Computed values

We ran r2SCAN meta-GGA on tetragonal Mg2 Pd9 Ti1 (P4/mmm, no. 123) and found that its mean Bader basin volume (Mg) is 5.4 Å³, its mean Bader basin volume (Ti) is 9.5 Å³ and its mean Bader basin volume (Pd) is 17.8 Å³.
When monoclinic In1 Mn1 Se3 Ti1 (P2<sub>1</sub>/m, no. 11) is calculated with r2SCAN meta-GGA, the shear modulus is 17.8 GPa, the Young's modulus is 44.6 GPa, the Poisson ratio is 0.25, the density is 5.37 g/cm³, the hydrostatic bulk modulus is 27.2 GPa and the universal anisotropy index is 1.7.
When trigonal O9 Rh2 Sr4 Zr1 (P321, no. 150) is calculated with r2SCAN shifted to the HSE06 gap, the refractive index at 589 nm (across c) is 2.06 and the refractive index at 589 nm (along c) is 2.29.
We ran r2SCAN+rVV10 shifted to the HSE06 gap on cubic Br6 Fr2 K1 La1 (Fm-3m, no. 225) and found that its onset of direct absorption at 10 per μm is 5.50 eV, its direct absorption at 589 nm is 0.00 per μm and its efficiency of an ideal solar cell 0.5 μm thick by direct absorption is 0.0 %.
When hexagonal Al1 Ba1 Si1 (P-6m2, no. 187) is calculated with r2SCAN meta-GGA, the electrons per atom (filled shells, Ba 5p) is 6.0, the band centre from the Fermi level (filled shells, Ba 5p) is -13.75 eV, the electrons per atom (filled shells, Al 3p) is 2.6, the band centre from the Fermi level (filled shells, Al 3p) is -2.99 eV, the electrons per atom (filled shells, Si 3p) is 3.5 and the band centre from the Fermi level (filled shells, Si 3p) is -2.66 eV.
When SrTaON2 (C2/m) is calculated with r2SCAN meta-GGA, the elastic constant (C11) is 246 GPa, the elastic constant (C12) is 103 GPa, the elastic constant (C13) is 79.6 GPa, the elastic constant (C22) is 172 GPa, the elastic constant (C23) is 86.7 GPa and the elastic constant (C33) is 175 GPa.
We ran r2SCAN meta-GGA on orthorhombic Cr1 Er2 S4 (Pca2<sub>1</sub>, no. 29) (remark: 4f levels left out) and found that its energy above hull is 24 meV/atom, its density is 5.89 g/cm³ and its net moment without 4f moments is 0.00 μB per formula unit.
When cubic Fe1 In1 Ta6 (Pm-3, no. 200) is calculated with r2SCAN meta-GGA, the electrons per atom (filled shells, In 5p) is 2.5 and the band centre from the Fermi level (filled shells, In 5p) is -3.36 eV.